First-principles data

* Ti₂CrIr₂NiIn₂ [P4̄m2, No. 115]: r²SCAN (remark: doubtful) elastic stiffness constant C44 89.81 GPa, maximum local spin moment 3.371 μB, M_orb for the most magnetic atomic species 0.004 μB
* BaCoO₂H [P4/mmm, No. 123]: MACE-MPA-0 (machine-learned potential) volume 12.5 Å^3/atom
* Ti₃N₂O [C2/m, No. 12]: PBEsol volume 9.4 Å^3/atom
* In₃GaAs₃Sb [Amm2, No. 38]: PBEsol Voigt–Reuss–Hill shear modulus 26.73 GPa, VRH-averaged elastic modulus E 68.90 GPa, Hill-averaged Poisson ratio 0.289, empirically estimated Vickers hardness 4.037 GPa, longitudinal wave speed c_L in a polycrystal 4.015 km/s, transverse sound velocity v_t of the polycrystalline aggregate 2.188 km/s
* BaPdO3 [P63/mmc]: HSE06 electron effective mass m* 0.96 m_0
* C₁₄H₁₄I₂N₂OZn [P1̄, No. 2]: DD-RSH-CAM calculated band gap 4.41 eV
* MgHg₇S₄Se₄ [P3m1, No. 156], (112̄0)-plane biaxial strain: +1.2%: PET-OMat-S (machine-learned potential) strain energy 1.690 meV atom⁻¹, average in-plane stress (tensile positive) 0.797 GPa
* Pd9AlSn2 [P4/mmm]: MACE-MPA-0 (machine-learned potential) Voigt–Reuss–Hill shear modulus 55.98 GPa, VRH-averaged elastic modulus E 149.1 GPa, elastic stiffness constant C11 198.2 GPa, elastic stiffness constant C12 122.1 GPa, elastic stiffness constant C13 121.7 GPa, elastic stiffness constant C33 197.7 GPa